Simulation summary

β-gallium sesquioxide (C2/m), substitutional As on the O site (As_O), O site type: 4 × Ga at mean 2.01 Å, spin polarization 1 μB at q = +4 and 0 μB at q = +3; r2SCAN (remark: it has rearranged away from the named sites; one charge is never the lowest (negative U); an unsure charge correction; such energies were too low in their lab check); vertical transition energy for radiative electron capture, initial charge state +4: 0.63 eV
single gas-phase pair of neutral Sc and Pb atoms, ΔE = E_pair − ΣE_atom, lowest electronic state identified; scalar-relativistic MP2 (remark: not checked against measurements; lacks spin-orbit coupling, which matters here); V(r = 1.6 Å): 18.01 eV; V(r = 1.8 Å): 7.329 eV; V(r = 2 Å): 2.401 eV; V(r = 2.2 Å): 0.680 eV; V(r = 2.4 Å): -0.397 eV; V(r = 2.6 Å): -0.997 eV